First-principles data

BaSr3Cd4Sb4Br4 (space group No. 6); PBEsol; energy of mixing from SrCdSbBr and BaCdSbBr in the R-3m structure -0.671 meV/atom